| Crystal | Space group | System | Method | Result |
|---|---|---|---|---|
| Cu₂Pt₂Co | R3m, #160 | under uniaxial strain of +1.5% in the [112̄0] direction | GGA-PBEsol | electronic density of states near the Fermi level (within about 0.2 eV) 0.786 states/eV per atom; spin polarization P close to the Fermi level -53.59 %; highest spin magnetic moment among all atomic sites 1.794 Bohr magnetons; E_strained − E_unstrained 2.404 meV atom⁻¹; σ (uniaxial, tension positive) 3.781 GPa |
| GeTiO₃ | Amm2, #38 | - | mBJ | directional harmonic mean hole mass ⟨1/mh*⟩⁻¹ 0.877 mₑ |